Computed values

At the HSE06 level, B2 CoHf shows a spin magnetic moment of Hf of 0.32 μ_B and a spin magnetic moment of Co of 1.74 μ_B. At the revPBE level, C15 HfCo2 (space group Fd-3m) shows a spin magnetic moment of Hf of 0.15 μ_B and a spin magnetic moment of Co of 0.87 μ_B.